compound & space group & system & theory & remark & result \\
\hline
CaMg$_{6}$Y$_{2}$ & P6/mmm, #191 & (11-20) surface, 13.5 Å thick & HSE06 & doubtful: it includes the strain energy of another functional's geometry & surface energy 0.91 J/m2 \\
Si$_{6}$GeSn$_{5}$ & Cm, #8 & neutral point defect V$_\text{Si}$ (site 4 of 6), 36 atoms per supercell & r2SCAN & - & density of states within about 0.4 eV of the Fermi level 0.182 states/eV per atom \\
CaLa$_{2}$Cu$_{4}$Si$_{4}$ & Immm, #71 & neutral point defect V$_\text{La}$, 33 atoms per supercell & LDA & - & density of states within about 0.4 eV of the Fermi level 0.469 states/eV per atom \\
UNi$_{2}$As$_{2}$ & P4/nmm, #129 & (100) surface, 6.2 Å thick & PBEsol & - & net magnetic moment 0.40 μB/atom \\
Y$_{3}$PdNiCuAl$_{3}$ & P3, #143 & neutral point defect Y$_\text{Al}$, 27 atoms per supercell & vdW-DF-cx & - & density of states within about 0.4 eV of the Fermi level 0.662 states/eV per atom \\
InSc$_{2}$AlO$_{6}$ & Cm, #8 & - & LDA & doubtful: it includes the strain energy of another functional's geometry & formation energy -3.21 eV/atom \\
MnFeCo$_{4}$Ni$_{8}$ & Cm, #8 & - & PET-OMat-S (machine-learned potential) & - & formation energy 0.01 eV/atom \\
Ta$_{2}$WB$_{6}$ & R-3m, #166 & - & RPA@r2SCAN & - & formation energy -0.46 eV/atom \\